* quadruple perovskite Fe4Cu3NdO12: r2SCAN+U ρ 6.14 g cm⁻³, energy above the convex hull of competing phases 21 meV/atom
* Zr2SiSb3 (space group P-4m2): r2SCAN meta-GGA ρ 7.18 g cm⁻³, energy above the convex hull of competing phases 13 meV/atom, cohesive energy Ec 4.58 eV per atom, density of states at the Fermi energy 0.27 per eV per atom
* RhTb7Br12 (space group R-3): HSE06 hybrid DFT ρ 5.42 g cm⁻³, energy above the convex hull of competing phases 2 meV/atom
* Cu2CaO4 (space group I41/a): r2SCAN+rVV10 ρ 5.09 g cm⁻³, energy above the convex hull of competing phases -86 meV/atom, cohesive energy Ec 4.68 eV per atom
* SnAg2Te2S (space group Cmc21): r2SCAN meta-GGA ρ 5.70 g cm⁻³, energy above the convex hull of competing phases 40 meV/atom, cohesive energy Ec 2.93 eV per atom
* GaAu6Li2 (space group P42/mnm): r2SCAN meta-GGA ρ 14.50 g cm⁻³, energy above the convex hull of competing phases 3 meV/atom, cohesive energy Ec 3.31 eV per atom, density of states at the Fermi energy 0.25 per eV per atom
* SrIr2GaSi (space group P4/nmm): r2SCAN meta-GGA ρ 10.48 g cm⁻³, energy above the convex hull of competing phases 4 meV/atom, cohesive energy Ec 5.54 eV per atom, density of states at the Fermi energy 0.34 per eV per atom
* MnIrO4 (space group Cmmm): r2SCAN meta-GGA ρ 8.57 g cm⁻³, energy above the convex hull of competing phases 35 meV/atom, cohesive energy Ec 5.06 eV per atom, density of states at the Fermi energy 0.26 per eV per atom
* PdBa2Li (space group P63/mmc): vdW-DF3-opt2 ρ 4.48 g cm⁻³, energy above the convex hull of competing phases 24 meV/atom, density of states at the Fermi energy 1.23 per eV per atom
* K2SnB2O6 (space group R-3m): r2SCAN meta-GGA ρ 3.80 g cm⁻³, energy above the convex hull of competing phases 5 meV/atom, cohesive energy Ec 5.43 eV per atom
* LaTeI (space group Pnma): r2SCAN meta-GGA ρ 5.51 g cm⁻³, energy above the convex hull of competing phases 18 meV/atom, cohesive energy Ec 4.31 eV per atom
* Sc5SbTe4 (space group I4/m): r2SCAN+rVV10 ρ 5.65 g cm⁻³, energy above the convex hull of competing phases 53 meV/atom, cohesive energy Ec 4.67 eV per atom, density of states at the Fermi energy 0.68 per eV per atom
* ZnCu2SiTe3S (space group P1): r2SCAN meta-GGA ρ 5.45 g cm⁻³, energy above the convex hull of competing phases 45 meV/atom, cohesive energy Ec 3.27 eV per atom
* SrCu2 (space group P6/mmm): optB86b-vdW ρ 5.46 g cm⁻³, energy above the convex hull of competing phases -2 meV/atom, density of states at the Fermi energy 0.37 per eV per atom
* HfFeCo4 (space group F-43m): r2SCAN meta-GGA ρ 10.34 g cm⁻³, energy above the convex hull of competing phases 63 meV/atom, cohesive energy Ec 5.16 eV per atom, density of states at the Fermi energy 0.64 per eV per atom
* Ga4In2O9 (space group P-3c1): r2SCAN meta-GGA ρ 6.80 g cm⁻³, energy above the convex hull of competing phases 51 meV/atom, cohesive energy Ec 4.74 eV per atom
* Ir2Bi2O7 (space group Fd-3m): r2SCAN meta-GGA ρ 11.01 g cm⁻³, energy above the convex hull of competing phases -9 meV/atom, cohesive energy Ec 4.63 eV per atom, density of states at the Fermi energy 0.37 per eV per atom
* RuB4 (space group Pmmn): r2SCAN meta-GGA ρ 5.94 g cm⁻³, energy above the convex hull of competing phases 98 meV/atom, cohesive energy Ec 6.30 eV per atom, density of states at the Fermi energy 0.05 per eV per atom
* perovskite GaDyO3: r2SCAN meta-GGA ρ 8.51 g cm⁻³, energy above the convex hull of competing phases 25 meV/atom
* Bi2GeO5 (space group Cmc21): r2SCAN meta-GGA ρ 8.09 g cm⁻³, energy above the convex hull of competing phases 9 meV/atom, cohesive energy Ec 4.36 eV per atom
* Th2C (space group R-3m): vdW-DF-cx ρ 11.13 g cm⁻³, energy above the convex hull of competing phases 41 meV/atom, density of states at the Fermi energy 1.19 per eV per atom
* SnBa4Sb (space group I41/amd): r2SCAN+rVV10 ρ 4.62 g cm⁻³, energy above the convex hull of competing phases 37 meV/atom, cohesive energy Ec 3.45 eV per atom, density of states at the Fermi energy 0.32 per eV per atom
* CoNb2 (space group I4/mcm): r2SCAN meta-GGA ρ 8.80 g cm⁻³, energy above the convex hull of competing phases -6 meV/atom, cohesive energy Ec 5.93 eV per atom, density of states at the Fermi energy 0.83 per eV per atom
* Al8Se (space group I4/mmm): r2SCAN meta-GGA ρ 3.23 g cm⁻³, energy above the convex hull of competing phases 330 meV/atom, cohesive energy Ec 3.33 eV per atom, density of states at the Fermi energy 0.43 per eV per atom